LDA predicts that the polar Pca2₁ phase of Hf0.5Zr0.5O2 with 6.25 cat.% Ga and compensating vacancies on 1.56% of O sites ((001) film at -1% biaxial strain, one quasi-random Hf15Zr15Ga2O63 cell, single domain, axis 1 the long one and 3 along the polarization as counted from fluorite) (remark: not checked against measurements) has an elastic constant C11 of 398 GPa, an elastic constant C22 of 410 GPa, an elastic constant C33 of 418 GPa, an elastic constant C23 of 150 GPa, an elastic constant C13 of 132 GPa and an elastic constant C12 of 180 GPa.
r2SCAN+rVV10 gives the removal of one surface atom as SiH4(g) on initially bare CoSi2(111), ending in a Si-Co-Si trilayer, after adsorbing 16.4 H per nm² (1.10 nm² cell) (remark: not checked against measurements; an upper bound) a removal energy (at the easiest site found, with any ligands taken from the surface) of 2.30 eV.
r2SCAN+rVV10 predicts that the (0001) surface of ruthenium with a quarter monolayer of oxygen in a (2×2) array of hcp hollows, following uptake of 11.9 chlorine atoms per square nanometer (1.01 nm² cell) (remark: a rebuilt layer, which a real surface needn't reach; from a provisional projection) has a mean ICOHP of the intact back bonds to O, Ru before the modification (lifted surface Ru bonded to 5 Cl of the added atoms) of -1.94 eV and a mean ICOHP of the intact back bonds to O, Ru after the modification (lifted surface Ru bonded to 5 Cl of the added atoms) of -1.27 eV.
r2SCAN+rVV10 predicts that Pca2₁ HfO2 with Lu on 3.12% and Nb on 3.12% of the cation sites (stress-free, one quasi-random Hf30LuNbO64 cell, uniform polarization reversal with oxygen crossing the cation planes, through Pbcm) has a volume per cation site (at the transition state) of 32.34 Å³ and a calculated band gap (at the transition state) of 3.70 eV.